Computed values

NbWC₂ (P4/mmm, tetragonal) was studied in GGA-PBE, where its mean density of states in a window of roughly ±0.4 eV centred on EF equals 0.417 states/eV per atom.
Bi substituting for Cu in CaCuO2 (P4/mmm) (1 in 8) was studied in r²SCAN, where its mean density of states in a window of roughly ±0.4 eV centred on EF equals 0.160 states/eV per atom.
HfN (I4/mmm, tetragonal) was studied in SCAN, where its mean density of states in a window of roughly ±0.4 eV centred on EF equals 0.296 states/eV per atom.
Si₃P₄ (I4̄3d, cubic) was studied in GGA-PBEsol, where its mean density of states in a window of roughly ±0.4 eV centred on EF equals 0.280 states/eV per atom.
Within GGA-PBE, a neutral vacancy on the tungsten sublattice in WGeSi (Cmcm, orthorhombic) (36-atom cell) is found to have a mean density of states in a window of roughly ±0.4 eV centred on EF of 0.165 states/eV per atom.
Fe₂AsCl (P4mm, tetragonal) was studied in rev-vdW-DF2, where its mean density of states in a window of roughly ±0.4 eV centred on EF equals 0.551 states/eV per atom, its spin polarisation near the Fermi level equals 5.51 % and its largest local magnetic moment (spin contribution) equals 2.291 Bohr magnetons.
InMo₇ (Im3̄m, cubic) was studied in GGA-PBE, where its mean density of states in a window of roughly ±0.4 eV centred on EF equals 0.912 states/eV per atom, its shear modulus (VRH average) equals 86.94 GPa, its VRH Young's modulus equals 231.7 GPa, its single-crystal elastic constant C11 equals 309.8 GPa, its single-crystal elastic constant C12 equals 191.5 GPa and its single-crystal elastic constant C44 equals 112.5 GPa.
An oxygen-on-nitrogen substitution (site 1 of 3) in Ti₄AlN₅ (R3̄m, rhombohedral) (6.67% O) was studied in GGA-PBE, where its mean density of states in a window of roughly ±0.4 eV centred on EF equals 0.340 states/eV per atom.